[BEEF-vdW] tetragonal La2AlSi2 in No. 127, neutral La vacancy, 30-atom simulation cell, with respect to the elemental phases (remark: doubtful: it includes the strain energy of another functional's geometry): formation energy E_f = 3.32 eV
[rev-vdW-DF2] tetragonal SrPtGa3 in No. 107, Ag at the Pt position, 1 out of 5: density of states N(E) averaged over approximately EF ± 0.4 eV = 0.419 states/eV per atom